Computed values

Compound, Symmetry, System, Functional, Remark, Result
PtCu, C2, -, LDA, doubtful, density of electronic states g(E) within roughly 0.4 eV on either side of the Fermi level 0.704 states/eV per atom
TiMoN, F222, -, LDA, "doubtful: the average over energy may be far from the value at the Fermi level itself, and can even change the other way", density of electronic states g(E) within roughly 0.4 eV on either side of the Fermi level 0.627 states/eV per atom
WMo3S8, Pm, -, rev-vdW-DF2, -, density of electronic states g(E) within roughly 0.4 eV on either side of the Fermi level 0.318 states/eV per atom
ordered Ge₀.₈₇₅Si₀.₁₂₅C, P3m1, -, rSCAN, -, density of electronic states g(E) within roughly 0.4 eV on either side of the Fermi level 0.157 states/eV per atom
Ru6Rh7Co, P3m1, -, PBEsol, -, density of electronic states g(E) within roughly 0.4 eV on either side of the Fermi level 1.205 states/eV per atom; spin polarization around the Fermi energy -0.76 %; largest on-site spin moment 1.537 μ_B
Sn6O, P-31c, -, PBEsol, -, density of electronic states g(E) within roughly 0.4 eV on either side of the Fermi level 0.483 states/eV per atom
Nb₂Mo₂SSe₇, P3m1, under biaxial strain of +0.5% in the (0001) plane, optB88-vdW, -, density of electronic states g(E) within roughly 0.4 eV on either side of the Fermi level 0.384 states/eV per atom
YPt₄B, P6/mmm, lattice fixed to that of YNi₄B, optB88-vdW, -, density of electronic states g(E) within roughly 0.4 eV on either side of the Fermi level 0.283 states/eV per atom
Sr₃NbRu₂O₉, Cmmm, under biaxial strain of +2% in the (001) plane, revPBE, -, density of electronic states g(E) within roughly 0.4 eV on either side of the Fermi level 0.384 states/eV per atom; spin polarization around the Fermi energy -24.83 %; largest on-site spin moment 0.852 μ_B
Sn₂Si₄C₃Ge₃, P3m1, under biaxial strain of +3.6% in the (0001) plane, rev-vdW-DF2, -, density of electronic states g(E) within roughly 0.4 eV on either side of the Fermi level 0.171 states/eV per atom
Fe₃Co₂Cu₇, P4̄m2, P = 4 GPa, PBEsol, -, density of electronic states g(E) within roughly 0.4 eV on either side of the Fermi level 0.874 states/eV per atom; spin polarization around the Fermi energy -62.01 %; largest on-site spin moment 2.562 μ_B
Ti₄W₃IrSi₈, Pm, -, r2SCAN, -, density of electronic states g(E) within roughly 0.4 eV on either side of the Fermi level 0.607 states/eV per atom
Ti₂TaNbCo₈, R3m, -, r2SCAN, -, density of electronic states g(E) within roughly 0.4 eV on either side of the Fermi level 1.323 states/eV per atom
TaAl₅, R3̄c, "uniaxial [0001] strain of +2.25%, laterally clamped", LDA, -, density of electronic states g(E) within roughly 0.4 eV on either side of the Fermi level 0.297 states/eV per atom; uniaxial stress (tension positive) 5.822 GPa
Co₂Ni₂SiGe, Pm, "ε_[001] = -0.75%, uniaxial", PBEsol, -, density of electronic states g(E) within roughly 0.4 eV on either side of the Fermi level 0.746 states/eV per atom; E_strained − E_unstrained 0.430 meV atom⁻¹; uniaxial stress (tension positive) -1.784 GPa
δ-molybdenum mononitride, P6₃mc, initially P63mc, r2SCAN, -, density of electronic states g(E) within roughly 0.4 eV on either side of the Fermi level 0.375 states/eV per atom
Ta2HfN3, P-6m2, on the lattice of Ta2NbN3, LDA (VWN), -, density of electronic states g(E) within roughly 0.4 eV on either side of the Fermi level 0.320 states/eV per atom
Ti2CoAuP2, Pmn21, -, PBE, -, density of electronic states g(E) within roughly 0.4 eV on either side of the Fermi level 0.725 states/eV per atom
Ni₇Al₂Ga₂, P6̄m2, under biaxial strain of -2% in the (0001) plane, LDA, -, density of electronic states g(E) within roughly 0.4 eV on either side of the Fermi level 0.593 states/eV per atom
VSi₅C₆, P4̄m2, "uniaxial [001] strain of +2.25%, laterally clamped", PBEsol, -, density of electronic states g(E) within roughly 0.4 eV on either side of the Fermi level 0.218 states/eV per atom; uniaxial stress (tension positive) 7.913 GPa
Ti₃Mo₃Co₇, R3m, -, PBEsol, -, density of electronic states g(E) within roughly 0.4 eV on either side of the Fermi level 1.353 states/eV per atom
TaW₆N₇, R3̄, -, PBEsol, "doubtful: the average over energy may be far from the value at the Fermi level itself, and can even change the other way", density of electronic states g(E) within roughly 0.4 eV on either side of the Fermi level 0.404 states/eV per atom
NbSi₆C₇, R3m, -, r2SCAN, -, density of electronic states g(E) within roughly 0.4 eV on either side of the Fermi level 0.135 states/eV per atom
PtCo₄Al₇, Pmmm, -, PBE, -, density of electronic states g(E) within roughly 0.4 eV on either side of the Fermi level 0.542 states/eV per atom